Computed values

compound, symmetry, system, functional, remark, result
α-quartz SiO2, P3221, "Cd on Si's site, net spin 4 μB at charge +2 and 3 μB at charge +1, in a metastable form at charge +1", HISS, the same atoms are lower as another defect; the spin is unsure; such values missed their lab check, "relaxation energy in charge state +2, from the equilibrium geometry of charge state +1 1.32 eV; Huang–Rhys factor S for relaxation in charge state +2 from the geometry of charge state +1 50; effective phonon energy ħΩ in charge state +2, along the +2/+1 configuration coordinate 21 meV; relaxation energy in charge state +1, from the equilibrium geometry of charge state +2 1.44 eV; Huang–Rhys factor S for relaxation in charge state +1 from the geometry of charge state +2 46; effective phonon energy ħΩ in charge state +1, along the +2/+1 configuration coordinate 25 meV"
gas-phase reaction TiF4(NCMe) → TiF4 + MeCN, -, NCMe: acetonitrile, a collision-limit estimate on CCSD(T)//PBE0-D3(BJ), not checked against measurements, log10 of the upper-bound first-order rate constant (s⁻¹) in the high-pressure limit at 200 °C 10.9; log10 of the upper-bound first-order rate constant (s⁻¹) in the high-pressure limit at 300 °C 12.0; log10 of the upper-bound first-order rate constant (s⁻¹) in the high-pressure limit at 400 °C 12.7
an adlayer of SiCl on Si-terminated HfSi(210) (axes b < c < a), -, 1.07 nm² cell, optB88-vdW//rev-vdW-DF2, not checked against measurements; lies above a mixture of thinner and denser layers in rev-vdW-DF2, "E_f/adsorbate (mean) at 5.6 per nm², gas references SiH4, HCl and H2 -1.26 eV"
zinc blende GeSi, "F-43m, No. 216", "pair made of a Si-site vacancy and a H interstitial defect (V_Si–H_i), an ordered alloy, charge -1, spin 1, about C3v symmetry, nucleus: Ge with 4 Si at 2.40 to 2.42 Å, 4.09 Å from the atom with the most spin, mean of 6 alike", PBEsol on HSE06 geometries, -, Voronoi atomic spin population ρ 0.029 electrons